Computed values

* LaPt₄Ag (F4̄3m): r2SCAN+rVV10 density of states within about 0.4 eV of the Fermi level 0.551 states/eV per atom
* MoCu₃Se₄ (P4̄3m), neutral copper on the selenium site (Cu_Se), 32-atom simulation cell: vdW-DF-cx density of states within about 0.4 eV of the Fermi level 0.609 states/eV per atom
* SnCo₃Ge₂ (P6/mmm): DFT-PBEsol density of states within about 0.4 eV of the Fermi level 0.545 states/eV per atom
* Sn₃Te₄ (R3̄m), neutral tellurium on the tin site (Te_Sn) (site 2 of 2), 28-atom simulation cell: DFT (LDA) density of states within about 0.4 eV of the Fermi level 0.493 states/eV per atom
* InGaSb₂ (C222), neutral gallium vacancy (V_Ga) (site 2 of 2), 36-atom simulation cell: WC density of states within about 0.4 eV of the Fermi level 0.433 states/eV per atom
* Sr2Pd3Ge (R-3m), neutral Pd vacancy, 24-atom cell: hybrid DFT (HSE06) density of states within about 0.4 eV of the Fermi level 0.295 states/eV per atom
* NbRhCu4 (F-43m): SG4 density of states within about 0.4 eV of the Fermi level 0.411 states/eV per atom
* NbWS₄ (P1), neutral hydrogen interstitial defect (Hᵢ), 36-atom simulation cell: GFN1-xTB (tight binding) density of states within about 0.4 eV of the Fermi level 0.631 states/eV per atom
* La₈Sb₂Se₅S (Cm), two solute atoms far from each other: DFT-PBEsol density of states within about 0.4 eV of the Fermi level 0.568 states/eV per atom, interaction energy of the pair (negative for attraction) 0.033 eV
* Sm2Ti2O5S2 (I4/mmm): DFT (r2SCAN) density of states within about 0.4 eV of the Fermi level 0.443 states/eV per atom, spin polarisation near the Fermi level 97.01 %, largest spin moment on one atom 5.038 μB
* B2 rhodium aluminide: hybrid DFT (HSE06) density of states within about 0.4 eV of the Fermi level 0.201 states/eV per atom
* Ti₂Ge (P31m): DFT-PBEsol density of states within about 0.4 eV of the Fermi level 0.712 states/eV per atom